Calculated properties

FeAu2Ni in P4/mmm by LAK (remark: not the ground state) => density of states within about 0.2 eV of the Fermi level 0.911 states/eV per atom, mean Fermi velocity 3.004 10⁵ m/s, spin polarisation near the Fermi level -72.77 %, largest spin moment on one atom 3.388 μB
C15 CaPd2 in Fd-3m, on the lattice of EuPd2 by DFT (PBE) => density of states within about 0.2 eV of the Fermi level 0.560 states/eV per atom
TaVSe5 in I4mm, at 1.5 GPa by DFT-LDA => density of states within about 0.2 eV of the Fermi level 0.623 states/eV per atom
O6 Sr2 Ta1 Ti1 in No. 123 by PBE+U => density of states within about 0.2 eV of the Fermi level 0.211 states/eV per atom